1. aqueous scission of the silicon–oxygen bond in Si(OH)3-OSiH3 (a molecular model for SiO2) by H3PO4 in the presence of H3O⁺, 3 extra explicit H2O, [preassociated etchant] = 1 M, associative mechanism: ωB97M-V/SMD//B3LYP-D4 (remark: this method missed its lab check; a lower path may exist) gas-phase electronic part of the Gibbs energy barrier at 25 °C 24.6 kJ/mol, continuum solvation part of the Gibbs energy barrier at 25 °C -30.3 kJ/mol, zero-point part of the Gibbs energy barrier at 25 °C 17.1 kJ/mol, thermal enthalpy part of the Gibbs energy barrier at 25 °C -5.1 kJ/mol